Computed values

1. MgCd₃Te₃Se [R3m, #160]: DFT-PBEsol hole effective mass (harmonic mean over directions) 0.219 m_e, VRH shear modulus G 13.79 GPa, Young's modulus E in the Hill approximation 37.31 GPa, frequency of the highest optical mode at Γ in the computed cell 267.9 cm^-1, energy relative to the composition-weighted average of MgCd₃Te₄ and MgCd₃Se₄ in their P4̄3m forms 9.655 meV atom⁻¹, Hill-averaged Poisson ratio 0.352
2. TiIrGa₅ [P4/mmm, #123], Sn_{Ga} (11-fold site), 1 out of 20: DFT (r2SCAN) average distance from the impurity site to the 11 nearest atoms 2.954 angstrom, change in cell volume per atom 3.586 %
3. RuZn₄ [I4/m, #87], Al_{Zn}, 1 out of 20: BEEF-vdW (remark: doubtful: it includes the strain energy of another functional's geometry) ΔE_sub -0.64 eV
4. BiSeBr, 2D sheet: sX-LDA (remark: doubtful) E_vac − E_CBM 4.87 eV
5. Nb₅TiC₆ [C2/m, #12]: DFT-PBEsol (remark: without LO-TO splitting) highest optical phonon frequency at Γ 676 cm^-1
6. SnGe4Si9 [R3m]: DFT (LDA) DOS near EF (about ±0.4 eV) 0.086 states/eV per atom
7. YCd₇Se₈ [P4/mmm, #123], distant pair: hybrid DFT (HSE06) (remark: doubtful: it includes the strain energy of another functional's geometry) defect–defect interaction energy (negative if attractive) 0.815 eV
8. Sr₂SnSe₄ [Ama2, #40], Bi_{Se} (4-fold site), 1 out of 16: r²SCANh calculated widest DOS gap near the Fermi level EF 1.260 eV, calculated electronic gap between occupied and empty levels 1.260 eV, net spin magnetisation per cell 1 μ_B, maximum site-projected spin moment 0.335 μ_B